{"compound": "triclinic Mg3ZnPb2S4Se2", "space_group": "P1", "system": "lattice parameters set to Mg3ZnCd2S4Se2 values", "method": "PBEsol+U", "directional harmonic mean hole mass ⟨1/mh*⟩⁻¹ [m₀]": 0.927}